Calculated properties

With HSE06+D3, we obtain for SiBr4 (space group I-43m) (at 1 GPa) a calculated smallest direct gap of 5.310 eV and a hole mass (harmonic mean over directions) of 1.315 m_e.
With rSCAN, we obtain for NaBa2O6Cl (space group Fm-3m) a calculated band gap of 1.43 eV.
With BLYP, we obtain for TiCrMo2N4 (space group P-3m1, trigonal) a formation energy of -0.86 eV per atom.
Calculations on MgPbPF (space group P4/nmm, tetragonal) with DFT-LDA yield a shear modulus (Hill average) of 26.43 GPa, a Young's modulus (Hill average) of 69.69 GPa, an elastic constant C11 of 121.9 GPa, an elastic constant C12 of 42.46 GPa and an elastic constant C13 of 47.08 GPa.
With DFT (PBEsol), we obtain for NbCo3Si2 (space group P4/mmm) (on the lattice of NbCo3Al2) a reflectance at 589 nm of 53.93 %, a refractive index at 589 nm of 3.441, an extinction coefficient at 589 nm of 3.187, a refractive index at 193 nm of 2.348 and an extinction coefficient at 193 nm of 2.581.
Calculations on LuCl3 (space group P63/m, hexagonal) (in the LuBr3 lattice) with r²SCAN+D3(BJ) yield a calculated smallest direct gap of 4.632 eV.
Calculations on Al4ZnP4S (space group R3m, rhombohedral) with SevenNet-0 (machine-learned potential) yield a bulk modulus of 81 GPa.
Calculations on Zn2Ni6N (space group P4/mmm, tetragonal) with r²SCAN-L yield a density of states within about 0.2 eV of the Fermi level of 0.753 states/eV per atom.
With DFT (PBEsol), we obtain for BiIn2Ni2Pd2Sb (space group Pm, monoclinic) a formation energy of -0.27 eV per atom.
With HSE06 hybrid DFT, we obtain for ordered Sr0.25Ca0.75Mg (space group P4/mmm, tetragonal) a bulk modulus of 23 GPa.
With DFT (PBEsol), we obtain for ordered In0.75Ga0.25VO4 (space group C2, monoclinic) a volume of 10.7 Å³ per atom.
Calculations on ZrFeH (space group Pmma) with DFT (PBEsol) yield a bulk modulus of 160 GPa.
Calculations on wurtzite InAs (space group P63mc, hexagonal) (biaxially strained by +1.6% in the (10-10) plane, cell otherwise fixed) with r2SCAN meta-GGA yield an energy relative to the unstrained cell of 5.723 meV/atom and a mean in-plane stress, positive in tension of 1.966 GPa.
Calculations on NpNi2 (space group R-3m) (+1% uniaxial strain along [0001]) with DFT (PBEsol) yield a density of states within about 0.4 eV of the Fermi level of 1.946 states/eV per atom.
Calculations on PtMnS4 (space group C2/m, monoclinic) with rev-vdW-DF2 yield a formation energy of -0.55 eV per atom.
Calculations on Na2FeRuO6 (space group R-3) with TM yield a net magnetic moment of 0.30 μB per atom.